Calculated properties

| formula | space group | theory | result |
|---|---|---|---|
| rhombohedral TlLuTe2 | No. 166 | r2SCAN+rVV10 | rms vibrational amplitude of thallium along a single axis at T = 298 K 0.151 angstrom; rms vibrational amplitude of lutetium along a single axis at T = 298 K 0.101 angstrom; rms vibrational amplitude of tellurium along a single axis at T = 298 K 0.101 angstrom |
| langasite Ba3Fe3NbSi2O14 | - | r2SCAN+U | rms vibrational amplitude of barium along a single axis at T = 298 K 0.090 angstrom; rms vibrational amplitude of iron along a single axis at T = 298 K 0.080 angstrom; rms vibrational amplitude of niobium along a single axis at T = 298 K 0.080 angstrom; rms vibrational amplitude of silicon along a single axis at T = 298 K 0.077 angstrom; rms vibrational amplitude of oxygen along a single axis at T = 298 K 0.107 angstrom |
| half-Heusler ScNiSb | No. 216 | r²SCAN | rms vibrational amplitude of scandium along a single axis at T = 298 K 0.071 angstrom; rms vibrational amplitude of nickel along a single axis at T = 298 K 0.073 angstrom; rms vibrational amplitude of antimony along a single axis at T = 298 K 0.065 angstrom |
| BaAl2Te2Se2 | Cccm | r2SCAN+rVV10 | rms vibrational amplitude of barium along a single axis at T = 298 K 0.137 angstrom; rms vibrational amplitude of aluminum along a single axis at T = 298 K 0.115 angstrom; rms vibrational amplitude of tellurium along a single axis at T = 298 K 0.117 angstrom; rms vibrational amplitude of selenium along a single axis at T = 298 K 0.121 angstrom |